Computed values

crystal & symmetry & system & functional & remark & result \\
\hline
zinc-blende InP & F-43m & C on P's site next to Si on In's site, charge 0, C3v symmetry, local vibrational mode: the 5th highest of 6 found about its light atoms, in a phonon gap & r²SCAN & its lab check passed, but had no case like this; further local modes may be missing & harmonic vibrational frequency shift on substituting ¹³C for the defect's ¹²C -0.6 1/cm; ²⁸Si→³⁰Si isotope shift of the harmonic frequency for the defect's Si atom -2.2 1/cm \\
Ca-substituted Pbca HfO$_2$ (antipolar orthorhombic), Ca/(all cations) = 6.25%, compensating O vacancy site fraction = 3.12% & - & polar-phase (001) in-plane lattice, ε$_∥$ = 0%, this phase in its lowest-energy epitaxial orientation, single quasirandom Hf$_{30}$Ca$_2$O$_{62}$ supercell & HSE06 on r²SCAN+rVV10 geometries & not checked against measurements & energy of the highest filled state with respect to the polar Pca2_1 film's, with the anions as the alignment reference -0.08 eV; conduction band minimum relative to that of the polar Pca21 film (aligned at the anions) 0.05 eV \\
normal Si–Si bond in the vicinity of the Si$_{0.75}$Ge$_{0.25}$(001)/SiO$_2$ interface (Si$_{0.75}$Ge$_{0.25}$ at the in-plane lattice constant of Si) & - & 1.5 Å into the Si0.75Ge0.25 from interface 1, total charge 0, reaction: Si-Si + H2O → Si-OH + H-Si & HSE06 & one path at one site in one model; not checked against measurements & E$_{FS}$ − E$_{IS}$ 0.06 eV \\
homogeneous gas-phase protolytic reaction between MoOClI$_3$ and HI producing MoOI$_4$ and HCl & - & - & ωB97M-V//ωB97X-D3(BJ) & this method missed its lab check on activation energies; part of the path wasn't followed, so the barrier may be higher & enthalpy of the singlet transition state relative to the separated reactants at 298 K 42.1 kJ mol⁻¹ \\